LuPaO4 [I41/amd, #141]; HSE06; volume 12.5 Å3/atom
Re3RuO [P-3m1, #164]; r²SCAN; formation energy from the elements -0.51 eV per atom
InTaF6 [Ia-3, #206]; r²SCAN; total magnetic moment per atom 0.00 μ_B/atom
Ac2MgSiN4 [P3121, #152], (10-12) facet; HSE06, as a correction to r2SCAN+rVV10; HSE06 ionisation potential (IP) for the lowest-energy facet 3.83 eV; electron affinity χ calculated with HSE06 0.77 eV
Sr3Al2F12 [Ia-3d, #230]; r²SCAN; formation energy from the elements -4.03 eV per atom
Au2CuAl [Fm-3m, #225]; GGA-PBEsol; crystallographic density Dx 13.51 g cm⁻³; energy above the lowest-energy combination of other phases -7 meV per atom; Fermi-level density of states 0.26 per eV per atom
Tl4CdO3 [R-3m, #166], elements: metals; r²SCAN; energy cost of the most favourable interchange of two atoms of different species 1.72 eV
Mn5Ga2B2 [Cmce, #64], (100) facet; r²SCAN; E_surf 1.81 J m⁻²
LiNi7Mo8O32 [P2, #3], V_O^0 defect; r²SCAN; change in net magnetic moment per vacancy 1.04 μ_B
CsZn4Ga5Se12 [P1, #1], (-431) facet; r2SCAN+rVV10; E_surf 0.58 J m⁻²
KY4Th3As6Te2 [R-3m]; GGA-PBEsol; surface energy γ of the lowest-energy face in its most stable termination 0.46 J m⁻²; work function ϕ of the energetically favoured termination of the easiest-to-form crystal face 1.14 eV
Ca9As2S6 [Pnma, #62], V_S^0 defect, S-rich; r²SCAN; E_f 5.25 eV
STAS (Sr3Al3TaSi2O14); HSE06; calculated electronic band gap 6.42 eV
PbSnF4 [P4/mmm, #123]; r²SCAN; total magnetic moment per atom 0.00 μ_B/atom
InAlP2 [I-42d, #122], Si_P defect; the study of a defect (r2SCAN+rVV10, along one configuration coordinate); width of the acceptor-related luminescence band at room temperature 0.24 eV; Huang-Rhys factor of the defect 4.4
CsNbSe2 [P-6m2]; r2SCAN+rVV10; calculated electronic band gap 0.54 eV